Computed values

- CuAu5Sn4, (110) film, about 12 Å thick: vdW-DF2 work function 4.60 eV
- Hf₃TiS₃Se₅ (space group Pm), 2D sheet, 1 layer: r2SCAN+D3(BJ) mean distance to the nearest neighbour 2.552 Å, height between the outermost atoms 3.315 Å, lattice constant a 3.670 Å, lattice constant b 12.67 Å
- HgI₂Cl (space group P1), iodine-site selenium (SeI) (site 3 of 4), 1 in 16: HSE06+D3(BJ) calculated gap between filled and empty levels 1.456 eV, net spin moment of the cell 1 μB, largest spin moment on one atom 0.452 μB
- La2MnIr3Si4 (space group P-4m2), neutral Ir vacancy (4-fold site), 30-atom cell: HISS density of states within about 0.4 eV of the Fermi level 0.400 states/eV per atom, spin polarisation near the Fermi level 1.91 %, net spin moment of the cell 11.8 μB, largest spin moment on one atom 4.251 μB
- hexagonal close-packed tin, (0001) facet, 10.7 Å film: HSE06 density of states within about 0.2 eV of the Fermi level 0.494 states/eV per atom
- MoAl₁₂ (space group Im3̄), neutral aluminum on the molybdenum site (AlMo), 52-atom cell, Mo-rich: SCAN+rVV10 (remark: doubtful: it includes the strain energy of another functional's geometry) defect formation energy 2.34 eV
- V4InC2Sb (space group P-6m2), (11-20) surface, 4.6 Å film: HSE06 calculated band gap 0.00 eV
- Hf5TaC4N2 (space group P-3m1), neutral Hf vacancy (site 3 of 3), 36-atom cell, from the pure elements: HSE06 (remark: doubtful: it includes the strain energy of another functional's geometry) defect formation energy 5.32 eV
- A15 Nb₃Pt, niobium-site lithium (LiNb), 1 in 24: HSE06 density of states within about 0.4 eV of the Fermi level 0.711 states/eV per atom
- VTaCSe₂, 2D sheet: HSE06 density of states within about 0.4 eV of the Fermi level 0.202 states/eV per atom
- VCr₇ (space group I4/mmm), (100) facet, 8.0 Å film: PBEsol work function 4.92 eV
- murdochite-type Mg₆MnO₈, neutral interstitial oxygen (Oᵢ), 30-atom cell: HSE06 largest shift of a host atom 0.441 Å
- AuCu₂Zn (space group I4/mmm), (100) facet, 5.6 Å film: r2SCAN density of states within about 0.2 eV of the Fermi level 0.304 states/eV per atom
- Co₂Pt₂Ni₇ (space group C2/m): HSE06 (remark: doubtful: it includes the strain energy of another functional's geometry) energy of formation -0.16 eV/atom
- Be4CdZn3Te8 (space group P3m1), neutral Be vacancy (site 1 of 4), 48-atom cell: r2SCAN+rVV10 (remark: doubtful: the moment doesn't fit the electron count, so bands are partly filled on this k-mesh) net spin moment of the cell 1.167 μB, largest spin moment on one atom 0.138 μB
- U₂Ir₂Sn (space group P4/mbm), (100) facet, 11.4 Å film: rVV10 density of states within about 0.2 eV of the Fermi level 1.982 states/eV per atom, spin polarisation near the Fermi level 63.30 %, largest spin moment on one atom 2.135 μB
- La4Zn2In (space group R-3m): WC (remark: doubtful: it includes the strain energy of another functional's geometry) energy of formation -0.18 eV/atom
- scandium thiophosphate (ScPS₄), 2D sheet: N12-SX ionization energy 7.16 eV
- Ag₄Cu₂AsPSe₈ (space group C2): LDA (remark: doubtful: it includes the strain energy of another functional's geometry) energy of mixing from Ag2CuPSe4 and Ag2CuAsSe4 in the I-4 structure 2.139 meV/atom
- tin diselenide (SnSe₂), selenium-site phosphorus (PSe) in a sheet, 1 in 24: HSE06 calculated widest gap near the Fermi level 1.359 eV, calculated gap between filled and empty levels 0.000 eV
- CdZn₃S₂Te₂ (space group P3m1), neutral cadmium vacancy (VCd), 32-atom cell: r2SCAN mean outward shift of the defect site's first shell of neighbours -0.102 Å, largest shift of a host atom 0.178 Å
- pyrite-type magnesium ditelluride (space group Pa3̄), (110) facet, 9.9 Å film: PBEsol surface energy 0.50 J/m2
- Sc₆GeAs₂Te₃ (space group P1̄), neutral tellurium vacancy (VTe) (site 1 of 2), 36-atom cell, from the pure elements: HSE06 (remark: doubtful: it includes the strain energy of another functional's geometry) defect formation energy 3.79 eV
- PtGaGe (space group F-43m): r2SCAN lattice constant a 5.968 Å